DFT results

## AuInSn (Pnma)
r2SCAN results
density of states at the Fermi level: 0.30 per eV per atom